Computed values

Formula & System & Theory & Remark & Result \\
\hline
amorphous In-Ga oxide (In:Ga = 1:5) & O atom (neighbours Ga at 1.89 Å (which has 4 O), Ga at 1.92 Å (4 O), In at 2.25 Å (5 O), In at 2.53 Å (5 O); 2.51 Å from the defect) at an O vacancy (charge +2; the missing O was bonded to 1 In and 3 Ga; nearest metals In at 2.0 Å, Ga at 2.2 Å, Ga at 2.4 Å, Ga at 2.8 Å and Ga at 3.3 Å) & LAK on r²SCAN geometries & such values missed their lab check; a learned potential made the glass; includes a lasting rearrangement of the glass; the sign means little, as η is near 1 & oxygen-17 quadrupolar coupling C_Q 2.83 MHz; electric field gradient asymmetry parameter 0.95 \\
pyrrole adsorbed on bare α-MoO3(010) & coverage 0.77 per nm², intact & HSE06-D3//r²SCAN+rVV10 & the gap nearly closes, so it's sensitive to the cell and method & adsorption energy (negative if bound) -0.32 eV \\
an isolated pair of neutral F and Sc atoms & lowest electronic state found, relative to the separate atoms & scalar-relativistic MP2 & not checked against measurements & two-body interaction energy at 0.125 Å separation 9525.0 eV; two-body interaction energy at 0.15 Å separation 6977.7 eV; two-body interaction energy at 0.2 Å separation 4045.2 eV; two-body interaction energy at 0.25 Å separation 2523.1 eV; two-body interaction energy at 0.3 Å separation 1677.6 eV; two-body interaction energy at 0.35 Å separation 1179.3 eV \\
amorphous HfO₂ surface with an F coverage of 6.7 nm⁻² & ligand transfer F* + Al(CH3)3 → CH3* + AlF(CH3)2, which hands CH3 to a top Hf atom (originally bonded to 5 F and 1 O), 1.19 nm² cell & r²SCAN+rVV10 & not checked against measurements; one patch of a glass that a learned potential made; the surface is metastable, as it has a lower form & binding energy of the reactant on the surface before reaction (negative if bound) -1.24 eV; reaction energy ΔE = E(separated products) − E(separated reactants) 0.17 eV; energy of reaction from the isolated reactants to the adsorbed products, without desorption -1.50 eV; E_des of the gaseous product 1.67 eV \\
the gas-phase dissociative ionization e⁻ + IrI4 → IrI3 + I⁺ + 2 e⁻ & - & ωB97M-V//ωB97X-D3(BJ) & not checked against measurements; includes a large, rough spin-orbit shift; a ground state's spin is unsure & thermodynamic threshold energy at 0 K 12.01 eV \\
gallium zinc oxide (amorphous, 2 Ga per 1 Zn) & O atom (bonded to 2 Ga and 1 Zn; 3.99 Å from the defect) at interstitial H (charge -1; as a hydroxyl; nearest metals Ga at 2.4 Å, Ga at 2.4 Å, Ga at 2.5 Å, Ga at 2.5 Å and Ga at 2.6 Å) & r²SCAN & such values missed their lab check; a learned potential made the glass; metals trap two of the electrons, and in HSE06 such forms are almost never as stable as charge +1 & oxygen-17 quadrupolar coupling C_Q 5.01 MHz; electric field gradient asymmetry parameter 0.86 \\
the aqueous cleavage of the Si-H bond of Si(SiH3)F2-H (a cluster model of silicon) by HF2⁻ & 3 further explicit waters, etchant at 1 mol/L, associative path & PBE0-D3(BJ)/SMD//B3LYP-D4 & this method missed its lab check & effective activation Gibbs energy at 25 °C (maximum rise above the lowest preceding minimum, reactants included) 33.7 kJ/mol; decadic logarithm of the Eyring–Polanyi rate per bond in s⁻¹ at 25 °C with etchant at 1 mol dm⁻³ 6.9 \\
the gas-phase reaction InMe2(NMe2) → InMe(NMe2) + Me & - & ωB97M-V//PBE0-D3(BJ) & not checked against measurements & bond dissociation enthalpy (BDE) at 298 K 273.9 kJ/mol; reaction Gibbs free energy at 298 K and 1 bar 227 kJ/mol; reaction Gibbs free energy at 500 K and 1 bar 193 kJ/mol; reaction Gibbs free energy at 700 K and 1 bar 160 kJ/mol \\